Q: What does r2SCAN+rVV10 give for a (001)-oriented SrRuO3/P4mm-PbTiO3/SrRuO3 heterostructure with SrO-terminated electrodes under short-circuit boundary conditions (film: 17 cation layers, termination: TiO2, biaxial strain: -2%, electrodes: SrRuO3 (cubic perovskite) strained to the film, model: abrupt single-domain, layer order: interface to interface in the direction of P) (remark: not checked against measurements)?
A: The g(E_F) for cation layer 13 is 0.0027 per eV per cation, the g(E_F) for cation layer 14 is 0.0023 per eV per cation, the g(E_F) for cation layer 15 is 0.30 per eV per cation, the g(E_F) for cation layer 16 is 0.0048 per eV per cation and the g(E_F) for cation layer 17 is 0.42 per eV per cation.

Q: What does r2SCAN+rVV10 give for a metal–ferroelectric–metal stack (P4mm BaTiO3 (001) film, RhAl (001) electrodes with Rh termination, short-circuited) (16 cation planes thick, ending in TiO2 below and BaO above, CsCl-type RhAl strained to fit the film, abrupt single-domain model, polarized toward the top interface, reached by spontaneous reversal from the opposite polarity, planes counted from the interface that the polarization points away from) (remark: not checked against measurements; the electrode is strained by up to 5.7%)?
A: The g(E_F) for cation layer 13 is 0.00098 per eV per cation, the g(E_F) for cation layer 14 is 0.00048 per eV per cation, the g(E_F) for cation layer 15 is 0.016 per eV per cation and the g(E_F) for cation layer 16 is 0.054 per eV per cation.

Q: What does r2SCAN+rVV10 give for a short-circuited Pt(001)/PbTiO3(001)/Pt(001) capacitor with a tetragonal P4mm film (17 cation planes thick, ending in TiO2, at -2% biaxial strain, fcc Pt strained to fit the film, abrupt single-domain model, planes counted from the interface that the polarization points away from) (remark: not checked against measurements)?
A: The g(E_F) for cation layer 13 is 0.00013 per eV per cation, the g(E_F) for cation layer 14 is 0.00048 per eV per cation, the g(E_F) for cation layer 15 is 0.0098 per eV per cation, the g(E_F) for cation layer 16 is 0.027 per eV per cation and the g(E_F) for cation layer 17 is 0.26 per eV per cation.

Q: What does r2SCAN+rVV10 give for a (001)-oriented SrRuO3/P4mm-BaTiO3/SrRuO3 heterostructure with RuO2-terminated electrodes under short-circuit boundary conditions (17 cation planes thick, ending in BaO, cubic perovskite SrRuO3 strained to fit the film, abrupt single-domain model, with Pb in place of all the outermost cations at its top interface, polarized away from the top interface, planes counted from the interface that the polarization points away from) (remark: not checked against measurements)?
A: The g(E_F) for cation layer 13 is 2.1e-05 per eV per cation, the g(E_F) for cation layer 14 is 0.0034 per eV per cation, the g(E_F) for cation layer 15 is 0.00085 per eV per cation, the g(E_F) for cation layer 16 is 0.052 per eV per cation and the g(E_F) for cation layer 17 is 0.025 per eV per cation.